{"compound": "Fe5Si", "space_group": "Cmmm", "method": "PET-OMat-S (machine-learned potential)", "remark": "without LO-TO splitting", "highest optical phonon frequency at Γ [cm⁻¹]": 344}
{"compound": "Sc7Y3", "space_group": "C2/m", "method": "PET-MAD-S 1.6 (machine-learned potential)", "remark": "without LO-TO splitting", "highest optical phonon frequency at Γ [cm⁻¹]": 183}
{"compound": "Cu2Hf3PtZn3", "space_group": "P-62m", "method": "PET-MAD-S 1.6 (machine-learned potential)", "remark": "doubtful: it relaxed to a cell whose proportions differ from the given one's by over 8%; without LO-TO splitting", "highest optical phonon frequency at Γ [cm⁻¹]": 224}
{"compound": "TaMoN2", "space_group": "P-3m1", "method": "DFT (PBEsol)", "remark": "without LO-TO splitting", "highest optical phonon frequency at Γ [cm⁻¹]": 606}
{"compound": "Hf2Mg3N6Ti", "space_group": "C2/m", "method": "DFT (PBEsol)", "remark": "without LO-TO splitting", "highest optical phonon frequency at Γ [cm⁻¹]": 677}
{"compound": "FeRhTaZn", "space_group": "F-43m", "method": "DFT (PBEsol)", "remark": "without LO-TO splitting", "highest optical phonon frequency at Γ [cm⁻¹]": 243}
{"compound": "AsFeMn2", "space_group": "F-43m", "method": "PET-OMat-S (machine-learned potential)", "remark": "without LO-TO splitting", "highest optical phonon frequency at Γ [cm⁻¹]": 260}
{"compound": "CrMo4Nb", "space_group": "P4/mmm", "method": "MACE-MPA-0 (machine-learned potential)", "remark": "without LO-TO splitting", "highest optical phonon frequency at Γ [cm⁻¹]": 272}
{"compound": "Co5Cu2", "space_group": "Immm", "method": "SevenNet-0 (machine-learned potential)", "remark": "without LO-TO splitting", "highest optical phonon frequency at Γ [cm⁻¹]": 227}
{"compound": "In2STe", "space_group": "Pmn21", "method": "r2SCAN meta-GGA", "remark": "doubtful: it relaxed to a cell whose proportions differ from the given one's by over 8%; without LO-TO splitting", "highest optical phonon frequency at Γ [cm⁻¹]": 308}
{"compound": "Ba2Pt", "space_group": "R-3m", "method": "DFT (PBEsol)", "remark": "without LO-TO splitting", "highest optical phonon frequency at Γ [cm⁻¹]": 106}
{"compound": "BiMgO3", "space_group": "R-3", "method": "DFT (PBEsol)", "remark": "without LO-TO splitting", "highest optical phonon frequency at Γ [cm⁻¹]": 551}